## PtLi2Br6 (P-31m, trigonal)
r2SCAN+rVV10 results
conduction-band effective mass parallel to the ab plane: 3.9 m0
effective electron mass in the c direction: 1.6 m0

## ScCoCa2O6 (P21/c, monoclinic)
r2SCAN+U results
effective mass of electrons along the crystallographic b axis: 1.9 m0
conduction-band effective mass 3° off the bc-plane normal: 2.4 m0
electron effective mass at 3° from the c axis: 3.6 m0

## C18H8BrClF2O3 (P-1)
r2SCAN+rVV10 results
me* (3° from [100]): 0.72 m0
me* at 6° from the (010) plane normal: 3.7 m0

## MgCs2F4 (I4/mmm, tetragonal)
DFT-r2SCAN results
conduction-band effective mass parallel to the ab plane: 0.49 m0
effective electron mass in the c direction: 0.47 m0

## ZnNiMoO9P2 (Pnma, orthorhombic)
r2SCAN+U results
effective mass of electrons along the crystallographic b axis: 5.9 m0

## FeLi2O3 (C2/m, monoclinic)
r2SCAN+U results
[101]-direction electron mass: 1.6 m0
effective mass of electrons along the crystallographic b axis: 2.5 m0
[10−1]-direction electron mass: 15 m0

## orthorhombic Ca2Ge
DFT-r2SCAN results
effective mass of electrons along the crystallographic b axis: 0.15 m0
effective electron mass in the a direction: 0.68 m0
effective electron mass in the c direction: 0.74 m0

## KAgPu2Cl8 (P2/m)
r2SCAN+rVV10 results
effective mass of electrons along the crystallographic b axis: 32 m0

## CrK5O4F2 (Amm2, orthorhombic)
r2SCAN+U results
effective electron mass in the c direction: 4.5 m0
effective mass of electrons along the crystallographic b axis: 7.6 m0
effective electron mass in the a direction: 24 m0

## GaRbP4O12 (C2/m, monoclinic)
DFT-r2SCAN results
electron effective mass at 5° from the c axis: 0.55 m0
effective mass of electrons along the crystallographic b axis: 0.63 m0
conduction-band effective mass 5° off the bc-plane normal: 0.64 m0

## ZnSmFrSe3 (Cmcm, orthorhombic)
r2SCAN+rVV10 results
effective electron mass in the a direction: 0.28 m0
effective electron mass in the c direction: 0.56 m0
effective mass of electrons along the crystallographic b axis: 1.1 m0

## IrPt2O6 (C2/m, monoclinic)
r2SCAN+rVV10 results
electron effective mass at 24° from [101]: 1.6 m0
effective mass of electrons along the crystallographic b axis: 5.8 m0
electron effective mass at 18° from [10−1]: 8.1 m0

## RuAg3F6 (P21/c, monoclinic)
DFT-r2SCAN results
effective mass of electrons along the crystallographic b axis: 0.51 m0
conduction-band effective mass 3° off the bc-plane normal: 0.54 m0
electron effective mass at 3° from the c axis: 0.60 m0

## AmCs4O6 (R-3c, rhombohedral)
DFT-r2SCAN results
conduction-band effective mass parallel to the ab plane: 48 m0
effective electron mass in the c direction: 9.4 m0

## RbNp(PO4)2 (P-3)
DFT-r2SCAN results
conduction-band effective mass parallel to the ab plane: 17 m0

## HgO2 (C2/m, monoclinic)
r2SCAN+rVV10 results
conduction-band effective mass 14° off the bc-plane normal: 0.37 m0
electron effective mass at 14° from the c axis: 0.75 m0
effective mass of electrons along the crystallographic b axis: 1.0 m0

## CoZnF4 (P21/c, monoclinic)
r2SCAN+U results
electron effective mass at 2° from [101]: 0.47 m0
electron effective mass perpendicular to that direction: 0.50 m0

## CrAgLi2Cl6 (R3, rhombohedral)
r2SCAN+U results
conduction-band effective mass parallel to the ab plane: 3.9 m0
effective electron mass in the c direction: 2.1 m0

## Ta3CrMg3N8 (R-3m, rhombohedral)
DFT-r2SCAN results
conduction-band effective mass parallel to the ab plane: 0.46 m0
effective electron mass in the c direction: 0.73 m0

## 1:2 ordered perovskite Nb2MgBa3O9
DFT-r2SCAN results
conduction-band effective mass parallel to the ab plane: 0.94 m0
effective electron mass in the c direction: 1.4 m0

## YLiCl4 (I41/a, tetragonal)
DFT-r2SCAN results
conduction-band effective mass parallel to the ab plane: 11 m0
effective electron mass in the c direction: 2.5 m0

## TiNiRb2S4 (P-1, triclinic)
r2SCAN+rVV10 results
effective electron mass in the a direction: 17 m0
me* at 14° from the (010) plane normal: 29 m0

## C10H6Cl3NO2S (P-1)
r2SCAN+rVV10 results
electron effective mass at 3° from [1−10]: 4.4 m0
electron effective mass at 27° from [110]: 13 m0
effective mass of electrons along the ab-plane normal: 45 m0

## PdSe8Cl2 (Pbca, orthorhombic)
r2SCAN+rVV10 results
effective mass of electrons along the crystallographic b axis: 0.97 m0
effective electron mass in the c direction: 1.1 m0
effective electron mass in the a direction: 3.0 m0